Simulation summary

Compound & Case & Theory & Remark & ΔE_elec of reaction [eV] & Reaction free energy at 200 °C with each gas at 1 bar [eV] & Reaction free energy at 300 °C with each gas at 1 bar [eV] & Reaction free energy at 400 °C with each gas at 1 bar [eV] \\
\hline
reaction Ni(EtCp)2(g) + 1/3 Si3H8(g) → NiSi(s) + 2 cyclo[C(CHCH3)CHCHCHCH](g) + 7/3 H2(g) & - & optB88-vdW//rev-vdW-DF2 & this method missed its lab check, putting depositions too far uphill & 0.28 & -1.90 & -2.28 & -2.66 \\
reaction W(CO)6(g) + chd(g) → W(s) + C6H6(g) + 1/2 CHCCHCHCCH(g) + 3 CO2(g) & chd: 1,3-cyclohexadiene & rev-vdW-DF2 & this method missed its lab check, putting depositions too far uphill & -0.08 & -1.50 & -1.78 & -2.07 \\
the reaction Rh(MeCp)(chd)(g) + 12 HCOOH(g) → Rh(s) + C6H6(g) + 18 CO(g) + 21/2 H2(g) + 6 H2O(g) & chd: 1,3-cyclohexadiene & r2SCAN+rVV10//rev-vdW-DF2 & this method missed its lab check, putting depositions too far uphill & 20.82 & 2.45 & -0.72 & -3.89 \\
reaction Ru(acac)2(CO)2(g) + 10/3 O3(g) → Ru(s) + 4 CO2(g) + 8 CO(g) + 7 H2(g) & acac: acetylacetonate & rev-vdW-DF2 & this method missed its lab check, putting depositions too far uphill & -13.09 & -24.59 & -26.63 & -28.66 \\
CoH(PF₃)₄ + SiH₃N(CH₃)₂ reaction CoH(PF₃)₄(g) + 2 SiH₃N(CH₃)₂(g) → CoSi₂(s) + 4 PF₃(g) + 2 CH₃NCH₂(g) + 9/2 H₂(g) & - & RPBE//rev-vdW-DF2 & this method missed its lab check, putting depositions too far uphill & 2.55 & -3.08 & -4.10 & -5.11 \\